Relaxed structures from a DFT study of the reaction O-GaMe2* + glycol → O-GaMe(OCH2CH2OH)* + CH4 (co-reactant's ligand exchange; following O-H* + GaMe3 → O-GaMe2* + CH4; the grafted Ga is bonded to one O and one OH of the surface) on α-cristobalite SiO2(101) with 4.9 single silanols per nm²

They can include metastable forms, forms that only their symmetry keeps from distorting, and reference structures, such as a clean host or a free molecule. Many lattices were held, and may come from another functional. Learned potentials proposed many of the starting structures, and made any amorphous part.

A slab (4 C, 1 Ga, 27 H, 66 O and 32 Si atoms), relaxed in r2SCAN+rVV10 with the first 40 atoms held:
130
Lattice="12.8567 0 0 -2.0524 12.6918 0 0 0 25" pbc="T T F"
H 7.08 2.814 6
H 3.353 5.987 6
H -0.375 9.16 6
H 8.755 12.333 6
H 1.73 0.184 6.474
H 10.859 3.357 6.474
H 7.132 6.53 6.474
H 3.405 9.703 6.474
O 5.86 1.102 7.332
O 2.133 4.275 7.332
O 11.262 7.448 7.332
O 7.535 10.621 7.332
Si 6.589 2.542 7.355
Si 2.862 5.715 7.355
Si -0.866 8.888 7.355
Si 8.264 12.061 7.355
Si 2.254 0.294 7.843
O 9.266 0.518 7.774
Si 11.383 3.467 7.843
O 5.539 3.691 7.774
Si 7.656 6.64 7.843
O 1.812 6.864 7.774
Si 3.929 9.813 7.843
O 10.942 10.037 7.774
O 0 2.816 7.898
O 9.129 5.989 7.898
O 5.402 9.162 7.898
O 1.675 12.335 7.898
Si 5.232 0.017 8.345
O 2.383 1.84 8.29
Si 1.505 3.19 8.345
O 11.512 5.013 8.29
Si 10.634 6.363 8.345
O 7.785 8.186 8.29
Si 6.907 9.536 8.345
O 4.058 11.358 8.29
O 7.806 2.577 8.414
O 4.078 5.75 8.414
O 0.351 8.923 8.414
O 9.48 12.096 8.414
Si 9.107 1.723 8.848
Si 5.377 4.892 8.849
Si 1.643 8.065 8.844
O 10.411 2.674 8.867
O 6.679 5.85 8.867
O 2.956 9.01 8.87
Si 10.783 11.237 8.857
O -0.773 12.195 8.867
O 5.228 0.643 9.828
O 1.571 3.828 9.824
O 10.699 7.004 9.82
O 6.905 10.156 9.852
O 5.194 4.302 10.341
O 1.371 7.471 10.32
O 8.915 1.167 10.353
O 10.605 10.66 10.355
O 0.244 2.067 11.236
O 9.318 5.273 11.216
Si 4.662 0.351 11.311
Si 0.976 3.51 11.283
Si 10.092 6.696 11.275
O 5.576 8.436 11.299
Si 6.355 9.855 11.342
O 1.942 11.575 11.35
O 3.603 1.501 11.715
O -0.102 4.653 11.658
O 9.058 7.864 11.665
Si 9.51 1.334 11.85
O 3.448 6.91 11.817
Si 1.973 7.579 11.811
O 5.328 11.009 11.842
Si 5.75 4.452 11.853
Si -1.677 10.794 11.869
O 10.979 0.69 11.959
O 7.237 3.841 11.994
O -0.198 10.168 11.995
O 5.93 0.486 12.312
Si 12.511 1.038 12.345
O 9.624 2.88 12.317
Si 8.761 4.246 12.343
O 5.858 6.012 12.285
Si 4.93 7.33 12.286
O 2.15 9.106 12.3
O -1.582 12.343 12.326
O 2.147 3.548 12.394
O 11.269 6.69 12.381
O 7.555 9.849 12.424
Si 1.331 10.518 12.439
O 8.519 0.524 12.837
Si 3.456 2.688 12.816
O 4.757 3.646 12.831
Si -0.292 5.807 12.778
O 1.02 6.752 12.825
Si 8.884 8.999 12.806
O 10.165 9.984 12.837
Si 5.143 12.306 12.781
O -0.152 1.661 13.835
O 8.972 4.902 13.82
O 4.916 7.912 13.811
O 1.512 11.113 13.9
H -0.366 2.589 13.991
H 8.678 5.812 13.969
H 4.136 8.381 14.149
O -0.537 5.105 14.226
O 8.691 8.218 14.213
O 3.318 2.107 14.32
O 4.799 11.826 14.324
H 2.54 1.568 14.498
H 11.403 5.131 14.528
H 6.086 8.843 14.76
H 4.237 12.478 14.764
H 8.089 8.588 14.888
H 4.12 10.468 14.917
H 1.09 7.995 15.117
O 3.664 9.775 15.471
O 6.491 9.183 15.583
Ga 1.6 10.44 15.63
H -0.355 8.823 15.701
C 0.723 8.714 15.853
H 4.467 0.067 16.367
H 5.26 7.749 16.444
C 5.597 8.779 16.614
C 4.405 9.709 16.719
C 1.815 11.97 16.83
H 0.879 8.298 16.851
H 4.728 10.721 16.98
H 0.833 12.406 17.04
H 3.711 9.347 17.483
H 6.142 8.811 17.562
H 2.263 11.705 17.791

A slab (4 C, 1 Ga, 27 H, 66 O and 32 Si atoms), relaxed in r2SCAN+rVV10 with the first 40 atoms held:
130
Lattice="12.8567 0 0 -2.0524 12.6918 0 0 0 25" pbc="T T F"
H 7.08 2.814 6
H 3.353 5.987 6
H -0.375 9.16 6
H 8.755 12.333 6
H 1.73 0.184 6.474
H 10.859 3.357 6.474
H 7.132 6.53 6.474
H 3.405 9.703 6.474
O 5.86 1.102 7.332
O 2.133 4.275 7.332
O 11.262 7.448 7.332
O 7.535 10.621 7.332
Si 6.589 2.542 7.355
Si 2.862 5.715 7.355
Si -0.866 8.888 7.355
Si 8.264 12.061 7.355
Si 2.254 0.294 7.843
O 9.266 0.518 7.774
Si 11.383 3.467 7.843
O 5.539 3.691 7.774
Si 7.656 6.64 7.843
O 1.812 6.864 7.774
Si 3.929 9.813 7.843
O 10.942 10.037 7.774
O 0 2.816 7.898
O 9.129 5.989 7.898
O 5.402 9.162 7.898
O 1.675 12.335 7.898
Si 5.232 0.017 8.345
O 2.383 1.84 8.29
Si 1.505 3.19 8.345
O 11.512 5.013 8.29
Si 10.634 6.363 8.345
O 7.785 8.186 8.29
Si 6.907 9.536 8.345
O 4.058 11.358 8.29
O 7.806 2.577 8.414
O 4.078 5.75 8.414
O 0.351 8.923 8.414
O 9.48 12.096 8.414
Si 9.108 1.723 8.849
Si 1.642 8.064 8.843
O 10.411 2.677 8.865
Si 5.378 4.892 8.853
O 6.68 5.85 8.866
O 2.953 9.011 8.871
Si 10.78 11.238 8.852
O -0.773 12.192 8.867
O 5.239 0.616 9.845
O 1.552 3.845 9.815
O 10.695 7.02 9.812
O 6.927 10.151 9.846
O 5.2 4.309 10.349
O 1.365 7.466 10.318
O 10.581 10.664 10.349
O 8.93 1.172 10.354
O 0.218 2.103 11.241
O 9.287 5.32 11.215
Si 4.674 0.369 11.34
Si 0.954 3.545 11.276
Si 10.069 6.737 11.263
O 5.521 8.486 11.29
Si 6.326 9.895 11.326
O 1.872 11.623 11.386
O 9.045 7.919 11.636
O 3.637 1.554 11.708
O -0.115 4.696 11.655
O 5.329 11.095 11.738
O 3.433 6.923 11.837
Si 1.962 7.584 11.809
Si 9.492 1.362 11.861
Si 5.743 4.489 11.866
Si -1.718 10.811 11.862
O 10.966 0.721 12.007
O 7.228 3.88 12.034
O -0.246 10.157 11.984
Si 12.507 1.059 12.347
O 9.628 2.921 12.29
Si 8.76 4.28 12.345
O 5.849 6.056 12.269
Si 4.916 7.371 12.293
O 2.13 9.126 12.271
O -1.584 12.364 12.299
O 5.892 0.433 12.395
O 2.139 3.595 12.365
O 11.249 6.737 12.366
O 7.507 9.864 12.435
Si 1.28 10.511 12.402
O 8.483 0.594 12.844
Si 3.443 2.735 12.805
Si -0.32 5.85 12.773
O 0.992 6.798 12.844
Si 8.845 9.028 12.799
O 10.117 10.031 12.844
Si 5.159 12.291 12.833
O 4.741 3.696 12.851
O -0.093 1.673 13.839
O 9.016 4.932 13.821
O 4.919 7.933 13.818
O 1.409 11.018 13.92
H -0.388 2.575 14.017
H 8.713 5.839 13.98
O -0.594 5.166 14.227
O 8.684 8.213 14.191
H 4.225 8.521 14.177
O 3.205 2.151 14.299
O 5.032 11.749 14.339
H 2.309 1.823 14.449
H 11.322 5.119 14.449
H 4.518 10.944 14.551
H 6.117 8.792 14.788
H 8.094 8.552 14.893
O 3.637 9.725 15.409
Ga 1.877 10.27 15.469
O 6.508 9.091 15.632
H 3.046 12.429 15.717
H 1.337 12.634 16.289
C 4.446 0.094 16.521
H 5.175 7.732 16.464
H 4.604 1.171 16.567
C 5.542 8.755 16.618
C 4.379 9.73 16.647
H 0.522 8.647 16.808
H -0.26 10.241 16.787
H 4.766 10.743 16.812
C 0.694 9.723 16.888
H 3.722 9.46 17.486
H 2.654 12.33 17.477
H 6.038 8.801 17.593
H 1.123 9.939 17.867

A slab (4 C, 1 Ga, 27 H, 66 O and 32 Si atoms), relaxed in r2SCAN+rVV10 with the first 40 atoms held:
130
Lattice="12.8567 0 0 -2.0524 12.6918 0 0 0 25" pbc="T T F"
H 7.08 2.814 6
H 3.353 5.987 6
H -0.375 9.16 6
H 8.755 12.333 6
H 1.73 0.184 6.474
H 10.859 3.357 6.474
H 7.132 6.53 6.474
H 3.405 9.703 6.474
O 5.86 1.102 7.332
O 2.133 4.275 7.332
O 11.262 7.448 7.332
O 7.535 10.621 7.332
Si 6.589 2.542 7.355
Si 2.862 5.715 7.355
Si -0.866 8.888 7.355
Si 8.264 12.061 7.355
Si 2.254 0.295 7.843
O 9.267 0.518 7.774
Si 11.383 3.467 7.843
O 5.539 3.691 7.774
Si 7.656 6.64 7.843
O 1.812 6.864 7.774
Si 3.929 9.813 7.843
O 10.941 10.037 7.774
O 0 2.816 7.898
O 9.129 5.989 7.898
O 5.402 9.162 7.898
O 1.675 12.335 7.898
Si 5.232 0.017 8.345
O 2.383 1.84 8.29
Si 1.505 3.19 8.345
O 11.512 5.013 8.29
Si 10.634 6.363 8.345
O 7.785 8.186 8.29
Si 6.907 9.536 8.345
O 4.058 11.358 8.29
O 7.806 2.577 8.414
O 4.078 5.75 8.414
O 0.351 8.923 8.414
O 9.481 12.096 8.414
Si 9.11 1.723 8.847
Si 1.644 8.067 8.849
O 10.409 2.68 8.864
Si 5.377 4.891 8.856
O 6.68 5.849 8.866
O 2.958 9.01 8.869
Si 10.78 11.237 8.852
O -0.773 12.192 8.866
O 5.282 0.623 9.84
O 1.556 3.838 9.819
O 10.653 7.019 9.821
O 6.914 10.14 9.844
O 8.95 1.153 10.349
O 1.362 7.508 10.336
O 10.57 10.663 10.348
O 5.194 4.311 10.355
O 0.173 2.091 11.194
O 9.214 5.33 11.204
Si 4.642 0.333 11.292
Si 0.912 3.532 11.259
Si 10.011 6.738 11.268
Si 6.301 9.912 11.318
O 1.857 11.585 11.272
O 5.512 8.499 11.359
O 3.595 1.524 11.613
O -0.15 4.694 11.615
O 8.991 7.923 11.672
O 5.304 11.132 11.674
Si 1.915 7.636 11.848
Si 9.471 1.382 11.865
Si 5.676 4.488 11.894
O 3.389 6.98 11.894
Si -1.729 10.829 11.861
O -0.266 10.179 12.004
O 10.936 0.753 12.105
O 7.164 3.897 12.112
O 9.579 2.946 12.25
O 5.765 6.047 12.311
O -1.605 12.386 12.279
O 5.805 0.402 12.423
Si 12.491 1.085 12.353
O 2.073 3.549 12.385
Si 8.704 4.299 12.353
O 11.188 6.72 12.377
Si 4.876 7.393 12.367
O 2.072 9.165 12.35
O 7.501 9.961 12.406
Si 1.258 10.581 12.415
Si 3.379 2.659 12.748
Si -0.369 5.832 12.746
O 8.426 0.617 12.824
O 4.654 3.653 12.833
O 0.922 6.805 12.826
Si 8.808 9.086 12.782
O 10.096 10.056 12.845
Si 5.113 12.305 12.778
O -0.138 1.803 13.803
O 8.906 5.009 13.81
O 1.418 11.288 13.836
O 4.91 7.929 13.894
H 0.774 1.774 14.132
O 3.026 1.928 14.163
H 9.812 4.992 14.153
O -0.726 5.119 14.168
H 4.225 8.538 14.211
H 3.342 1.017 14.259
H -0.423 4.208 14.279
H 8.55 7.476 14.31
O 8.528 8.44 14.259
O 4.936 11.679 14.271
H 5.684 11.166 14.678
H 3.873 10.639 14.847
H 0.827 8.188 14.999
H 7.031 9.392 15.202
O 3.456 9.93 15.424
H -0.607 9.078 15.524
O 6.408 9.998 15.642
Ga 1.423 10.596 15.579
C 0.455 8.912 15.728
H 5.436 8.234 16.151
H 4.521 0.07 16.432
C 5.562 9.254 16.523
H 2.783 0.058 16.745
H 0.539 8.473 16.726
C 4.22 9.935 16.659
C 1.635 12.135 16.766
H 4.343 10.972 16.988
H 3.622 9.399 17.4
H 6.012 9.214 17.525
H 1.812 11.852 17.806

A slab (4 C, 1 Ga, 27 H, 66 O and 32 Si atoms), relaxed in r2SCAN+rVV10 with the first 40 atoms held:
130
Lattice="12.8567 0 0 -2.0524 12.6918 0 0 0 25" pbc="T T F"
H 7.08 2.814 6
H 3.353 5.987 6
H -0.375 9.16 6
H 8.755 12.333 6
H 1.73 0.184 6.474
H 10.859 3.357 6.474
H 7.132 6.53 6.474
H 3.405 9.703 6.474
O 5.86 1.102 7.332
O 2.133 4.275 7.332
O 11.262 7.448 7.332
O 7.535 10.621 7.332
Si 6.589 2.542 7.355
Si 2.862 5.715 7.355
Si -0.866 8.888 7.355
Si 8.264 12.061 7.355
Si 2.254 0.295 7.843
O 9.267 0.518 7.774
Si 11.383 3.467 7.843
O 5.539 3.691 7.774
Si 7.656 6.64 7.843
O 1.812 6.864 7.774
Si 3.929 9.813 7.843
O 10.941 10.037 7.774
O 0 2.816 7.898
O 9.129 5.989 7.898
O 5.402 9.162 7.898
O 1.675 12.335 7.898
Si 5.232 0.017 8.345
O 2.383 1.84 8.29
Si 1.505 3.19 8.345
O 11.512 5.013 8.29
Si 10.634 6.363 8.345
O 7.785 8.186 8.29
Si 6.907 9.536 8.345
O 4.058 11.358 8.29
O 7.806 2.577 8.414
O 4.078 5.75 8.414
O 0.351 8.923 8.414
O 9.481 12.096 8.414
Si 9.11 1.724 8.846
O 10.409 2.68 8.864
Si 5.377 4.889 8.855
O 6.678 5.849 8.866
Si 1.645 8.065 8.853
O 2.958 9.011 8.867
Si 10.78 11.237 8.852
O -0.773 12.192 8.867
O 5.276 0.631 9.835
O 1.55 3.839 9.819
O 10.647 7.025 9.819
O 6.922 10.14 9.845
O 8.952 1.156 10.349
O 5.195 4.286 10.343
O 1.38 7.509 10.344
O 10.566 10.667 10.35
O 0.141 2.122 11.205
O 9.182 5.361 11.206
Si 4.615 0.356 11.279
Si 0.895 3.556 11.259
Si 9.995 6.76 11.265
Si 6.289 9.94 11.313
O 1.824 11.613 11.263
O 5.487 8.539 11.378
O 3.574 1.554 11.59
O -0.155 4.731 11.606
O 5.31 11.182 11.643
O 8.983 7.956 11.664
Si 9.46 1.405 11.866
Si 5.667 4.49 11.881
O 3.382 6.991 11.939
Si 1.916 7.66 11.865
Si -1.745 10.849 11.866
O -0.286 10.2 12.031
O 10.917 0.77 12.132
O 7.153 3.901 12.126
O 9.577 2.973 12.231
O 5.758 6.056 12.251
O 2.057 9.199 12.331
O -1.621 12.409 12.269
O 5.777 0.431 12.411
Si 12.476 1.107 12.362
O 2.053 3.568 12.389
Si 8.691 4.319 12.352
O 11.166 6.741 12.38
Si 4.879 7.407 12.377
O 7.468 9.972 12.429
Si 1.244 10.608 12.418
Si 3.362 2.678 12.738
Si -0.381 5.863 12.744
O 8.398 0.66 12.825
O 4.638 3.67 12.828
O 0.901 6.841 12.833
Si 8.791 9.107 12.784
Si 5.091 12.343 12.754
O 10.068 10.089 12.851
O -0.14 1.811 13.817
O 8.912 5.021 13.812
O 1.415 11.335 13.829
O 4.874 7.906 13.907
H 0.78 1.791 14.128
O 3.014 1.93 14.147
H 9.824 4.996 14.139
H 3.319 1.014 14.228
O -0.746 5.139 14.159
H 5.369 8.684 14.207
O 4.906 11.693 14.238
H -0.418 4.239 14.281
H 8.627 7.478 14.305
O 8.512 8.437 14.256
H 5.659 11.19 14.607
H 3.754 10.648 14.881
H 0.801 8.259 15.057
H -0.694 9.167 15.322
H 7.019 9.213 15.368
O 6.195 9.723 15.478
O 3.329 10.07 15.566
Ga 1.315 10.692 15.591
C 0.327 9.014 15.688
H 5.097 8.206 16.381
H 4.286 0.22 16.462
C 5.4 9.24 16.576
H 2.543 0.133 16.737
H 0.263 8.624 16.707
C 4.178 10.12 16.725
C 1.42 12.249 16.772
H 4.47 11.159 16.92
H 5.976 9.286 17.507
H 3.589 9.759 17.572
H 1.588 11.968 17.815

A slab (4 C, 1 Ga, 27 H, 66 O and 32 Si atoms), relaxed in r2SCAN+rVV10 with the first 40 atoms held:
130
Lattice="12.8567 0 0 -2.0524 12.6918 0 0 0 25" pbc="T T F"
H 7.08 2.814 6
H 3.353 5.987 6
H -0.375 9.16 6
H 8.755 12.333 6
H 1.73 0.184 6.474
H 10.859 3.357 6.474
H 7.132 6.53 6.474
H 3.405 9.703 6.474
O 5.86 1.102 7.332
O 2.133 4.275 7.332
O 11.262 7.448 7.332
O 7.535 10.621 7.332
Si 6.589 2.542 7.355
Si 2.862 5.715 7.355
Si -0.866 8.888 7.355
Si 8.264 12.061 7.355
Si 2.254 0.295 7.843
O 9.267 0.518 7.774
Si 11.383 3.467 7.843
O 5.539 3.691 7.774
Si 7.656 6.64 7.843
O 1.812 6.864 7.774
Si 3.929 9.813 7.843
O 10.941 10.037 7.774
O 0 2.816 7.898
O 9.129 5.989 7.898
O 5.402 9.162 7.898
O 1.675 12.335 7.898
Si 5.232 0.017 8.345
O 2.383 1.84 8.29
Si 1.505 3.19 8.345
O 11.512 5.013 8.29
Si 10.634 6.363 8.345
O 7.785 8.186 8.29
Si 6.907 9.536 8.345
O 4.058 11.358 8.29
O 7.806 2.577 8.414
O 4.078 5.75 8.414
O 0.351 8.923 8.414
O 9.481 12.096 8.414
Si 9.1 1.72 8.843
Si 10.774 11.235 8.842
O 10.411 2.666 8.869
Si 5.38 4.892 8.856
O 6.683 5.848 8.864
Si 1.651 8.07 8.864
O 2.96 9.017 8.864
O -0.777 12.189 8.869
O 5.29 0.622 9.837
O 1.541 3.8 9.843
O 10.682 7.006 9.822
O 6.94 10.18 9.824
O 8.845 1.153 10.336
O 10.506 10.618 10.306
O 5.211 4.324 10.36
O 1.461 7.559 10.388
O 9.302 5.257 11.2
O 5.534 8.483 11.238
Si 4.656 0.36 11.297
O 0.151 2.137 11.32
Si 0.944 3.55 11.32
Si 10.035 6.699 11.259
Si 6.304 9.905 11.275
O 1.82 11.641 11.292
O 3.648 1.583 11.608
O 8.964 7.853 11.621
O 5.291 11.101 11.65
O -0.076 4.754 11.67
Si 9.416 1.322 11.832
Si 11.078 10.785 11.805
O 10.877 0.648 11.931
Si 5.706 4.518 11.893
Si 1.947 7.752 11.928
O -0.307 10.154 11.901
O 7.195 3.923 12.111
O 3.425 7.128 12.113
O -1.66 12.352 12.188
Si 12.401 1.026 12.316
O 9.57 2.866 12.28
O 5.797 6.082 12.293
O 5.832 0.382 12.417
O 2.114 3.546 12.434
Si 8.747 4.259 12.358
O 11.192 6.739 12.388
Si 4.973 7.468 12.379
O 2.033 9.287 12.424
O 7.489 9.908 12.381
Si 1.153 10.663 12.417
Si 8.783 9.009 12.736
Si 3.443 2.676 12.788
O 4.687 3.714 12.849
Si -0.333 5.907 12.778
O 10.075 9.981 12.798
Si 5.103 12.229 12.799
O 8.432 0.549 12.864
O 0.929 6.904 12.863
O 8.983 4.968 13.81
O 5.158 8.172 13.839
O 1.092 11.44 13.811
O 12.487 1.571 13.855
H 9.895 4.948 14.138
H 3.342 0.953 14.177
O 3.254 1.919 14.205
O -0.715 5.234 14.215
H 6.061 8.203 14.183
O 8.466 8.341 14.19
H 8.753 7.428 14.317
H 4.65 10.688 14.346
H 8.793 11.388 14.288
O 5.038 11.568 14.276
H 11.675 1.354 14.384
H -0.161 4.512 14.53
H -1.127 8.975 14.637
H 0.401 0.136 14.758
H 9.63 0.581 14.764
H 0.486 8.444 15.118
O -1.614 11.909 15.101
O 10.482 0.522 15.225
C 8.775 11.818 15.294
C -0.345 9.1 15.391
Ga 0.265 10.957 15.436
H 8.021 11.289 15.888
C 10.118 11.636 15.961
H 10.221 10.586 16.24
H -0.731 8.761 16.356
H 3.044 0.447 16.542
C 1.004 12.088 16.841
H 10.18 12.254 16.865
H 2.041 11.811 17.047
H 0.439 11.988 17.772

A slab (4 C, 1 Ga, 27 H, 66 O and 32 Si atoms), relaxed in r2SCAN+rVV10 with the first 40 atoms held:
130
Lattice="12.8567 0 0 -2.0524 12.6918 0 0 0 25" pbc="T T F"
H 7.08 2.814 6
H 3.353 5.987 6
H -0.375 9.16 6
H 8.755 12.333 6
H 1.73 0.184 6.474
H 10.859 3.357 6.474
H 7.132 6.53 6.474
H 3.405 9.703 6.474
O 5.86 1.102 7.332
O 2.133 4.275 7.332
O 11.262 7.448 7.332
O 7.535 10.621 7.332
Si 6.589 2.542 7.355
Si 2.862 5.715 7.355
Si -0.866 8.888 7.355
Si 8.264 12.061 7.355
Si 2.254 0.294 7.843
O 9.266 0.518 7.774
Si 11.383 3.467 7.843
O 5.539 3.691 7.774
Si 7.656 6.64 7.843
O 1.812 6.864 7.774
Si 3.929 9.813 7.843
O 10.942 10.037 7.774
O 0 2.816 7.898
O 9.129 5.989 7.898
O 5.402 9.162 7.898
O 1.675 12.335 7.898
Si 5.232 0.017 8.345
O 2.383 1.84 8.29
Si 1.505 3.19 8.345
O 11.512 5.013 8.29
Si 10.634 6.363 8.345
O 7.785 8.186 8.29
Si 6.907 9.536 8.345
O 4.058 11.358 8.29
O 7.806 2.577 8.414
O 4.078 5.75 8.414
O 0.351 8.923 8.414
O 9.48 12.096 8.414
Si 9.106 1.72 8.853
O 10.409 2.674 8.867
Si 5.377 4.891 8.854
O 6.68 5.847 8.867
Si 1.649 8.067 8.853
O 2.959 9.015 8.868
Si 10.784 11.239 8.854
O -0.775 12.198 8.865
O 5.263 0.668 9.818
O 1.53 3.841 9.817
O 10.649 7.003 9.826
O 6.922 10.166 9.831
O 5.172 4.311 10.35
O 8.922 1.152 10.361
O 1.426 7.507 10.352
O 10.609 10.664 10.353
O 0.063 2.174 11.22
O 9.196 5.332 11.235
O 1.786 11.649 11.202
Si 4.582 0.389 11.252
Si 0.854 3.59 11.253
Si 9.987 6.748 11.271
O 5.512 8.492 11.284
Si 6.282 9.916 11.288
O 3.553 1.589 11.588
O -0.163 4.796 11.588
O 8.967 7.95 11.628
O 5.259 11.123 11.626
Si 9.406 1.369 11.89
Si 5.64 4.505 11.889
Si 1.913 7.705 11.884
Si -1.743 10.882 11.881
O 7.12 3.905 12.121
O 3.381 7.057 12.077
O -0.277 10.278 12.133
O 10.873 0.761 12.163
O 9.495 2.927 12.295
O 5.748 6.066 12.285
O 2.063 9.253 12.307
O -1.655 12.452 12.252
O 5.76 0.437 12.37
Si 12.429 1.138 12.374
O 2.016 3.602 12.377
Si 8.657 4.307 12.378
O 11.146 6.767 12.396
Si 4.917 7.447 12.377
O 7.466 9.966 12.391
Si 1.274 10.675 12.421
Si 3.319 2.711 12.734
Si 5.014 12.268 12.739
O 8.364 0.554 12.848
O 4.601 3.696 12.833
Si -0.39 5.904 12.751
O 0.876 6.908 12.843
Si 8.791 9.102 12.753
O 10.051 10.106 12.829
O -0.182 1.831 13.829
O 8.843 5.02 13.832
O 5.163 8.129 13.831
O 1.57 11.425 13.795
H 0.736 1.8 14.145
O 2.928 1.99 14.14
H 9.737 4.993 14.203
O -0.728 5.165 14.161
O 8.545 8.448 14.225
O 4.701 11.589 14.195
H 3.315 1.121 14.319
H -0.402 4.264 14.284
H 8.473 7.487 14.272
H 4.437 8.234 14.454
H 8.531 11.738 14.567
H 9.004 0.512 14.699
H 5.445 11.08 14.685
H 6.821 9.516 14.881
H 2.662 8.768 15.027
Ga 2.823 11.312 15.19
O 6.47 10.234 15.433
O 9.378 0.413 15.583
H 5.17 1.136 15.573
C 8.196 11.984 15.584
C 2.988 9.461 15.81
H 4.01 9.24 16.132
C 4.861 0.291 16.195
C 7.544 10.781 16.228
H 9.086 12.246 16.169
H 8.282 9.993 16.404
H 3.876 0.515 16.615
H 2.334 9.293 16.67
H 5.57 0.228 17.025
H 7.099 11.079 17.181

A slab (2 C, 1 Ga, 21 H, 64 O and 32 Si atoms), relaxed in r2SCAN+rVV10 with the first 40 atoms held:
120
Lattice="12.8567 0 0 -2.0524 12.6918 0 0 0 25" pbc="T T F"
H 7.08 2.814 6
H 3.353 5.987 6
H -0.375 9.16 6
H 8.755 12.333 6
H 1.73 0.184 6.474
H 10.859 3.357 6.474
H 7.132 6.53 6.474
H 3.405 9.703 6.474
O 5.86 1.102 7.332
O 2.133 4.275 7.332
O 11.262 7.448 7.332
O 7.535 10.621 7.332
Si 6.589 2.542 7.355
Si 2.862 5.715 7.355
Si -0.866 8.888 7.355
Si 8.264 12.061 7.355
Si 2.254 0.294 7.843
O 9.266 0.518 7.774
Si 11.383 3.467 7.843
O 5.539 3.691 7.774
Si 7.656 6.64 7.843
O 1.812 6.864 7.774
Si 3.929 9.813 7.843
O 10.942 10.037 7.774
O 0 2.816 7.898
O 9.129 5.989 7.898
O 5.402 9.162 7.898
O 1.675 12.335 7.898
Si 5.232 0.017 8.345
O 2.383 1.84 8.29
Si 1.505 3.19 8.345
O 11.512 5.013 8.29
Si 10.634 6.363 8.345
O 7.785 8.186 8.29
Si 6.907 9.536 8.345
O 4.058 11.358 8.29
O 7.806 2.577 8.414
O 4.078 5.75 8.414
O 0.351 8.923 8.414
O 9.48 12.096 8.414
Si 9.104 1.721 8.85
Si 10.775 11.239 8.848
O 10.411 2.671 8.868
Si 5.379 4.895 8.853
O 6.683 5.848 8.866
Si 1.65 8.067 8.859
O 2.957 9.017 8.866
O -0.773 12.187 8.87
O 5.274 0.62 9.84
O 1.546 3.791 9.843
O 10.68 7.001 9.823
O 6.95 10.177 9.822
O 8.881 1.16 10.347
O 10.515 10.673 10.339
O 5.184 4.344 10.358
O 1.447 7.529 10.371
O 9.267 5.292 11.234
O 5.526 8.477 11.231
Si 4.64 0.354 11.299
O 0.147 2.108 11.314
Si 0.934 3.526 11.311
Si 10.042 6.715 11.27
Si 6.307 9.895 11.266
O 1.822 11.621 11.295
O 3.622 1.562 11.627
O 8.999 7.895 11.623
O 5.276 11.081 11.627
O -0.094 4.726 11.651
Si 11.068 10.808 11.85
Si 9.425 1.323 11.862
Si 5.698 4.517 11.884
Si 1.953 7.692 11.903
O -0.314 10.167 11.938
O 10.89 0.669 11.989
O 7.178 3.893 12.055
O 3.439 7.079 12.062
O 9.553 2.875 12.305
O 5.814 6.073 12.325
O -1.677 12.346 12.342
O 5.815 0.377 12.417
Si 12.411 1.048 12.391
O 2.099 3.526 12.431
Si 8.721 4.256 12.36
O 11.21 6.724 12.385
Si 4.977 7.452 12.368
O 2.038 9.233 12.392
O 7.476 9.902 12.382
Si 1.179 10.616 12.402
O 8.403 0.535 12.836
Si 3.437 2.68 12.792
O 4.676 3.72 12.839
Si -0.328 5.866 12.78
Si 8.781 9.027 12.762
O 10.079 9.986 12.842
Si 5.091 12.217 12.76
O 0.953 6.846 12.856
O 8.996 4.887 13.841
O 5.244 8.108 13.839
O 1.16 11.353 13.831
O 12.544 1.617 13.903
H 8.688 5.786 14.016
H 4.935 9.012 13.995
H -0.308 2.567 14.064
H 3.184 0.998 14.203
O 3.316 1.955 14.232
O -0.578 5.152 14.222
O 8.53 8.293 14.196
O 4.935 11.386 14.155
H 11.347 5.089 14.47
H 7.603 8.288 14.47
H -1.266 8.904 14.681
H 0.411 8.41 14.943
H 4.8 11.881 14.966
C -0.394 9.039 15.327
Ga 0.122 10.91 15.296
H 1.162 0.43 15.894
H -0.661 8.713 16.334
C -0.154 12.482 16.392
H 2.819 0.37 16.494
H -0.528 12.225 17.384
